{"compound": "Sn3Si3N8", "space_group": "C2, monoclinic", "system": "ε_[001] = +1%, uniaxial", "method": "mBEEF", "calculated band gap [eV]": 1.76}
{"compound": "Ni5CuSi4", "space_group": "P4/mmm, tetragonal", "method": "DFT (r2SCAN)", "mean density of states in a window of roughly ±0.2 eV centred on E_F [states/eV per atom]": 0.321}
{"compound": "PbGeSi", "space_group": "P-3m1, trigonal", "system": "+2.4% (0001) biaxial strain, out-of-plane dimension fixed", "method": "hybrid DFT (HSE06)", "calculated band gap [eV]": 0.00}
{"compound": "KWOsO6", "space_group": "P312", "method": "SCAN", "average volume per atom [Å^3/atom]": 15.3}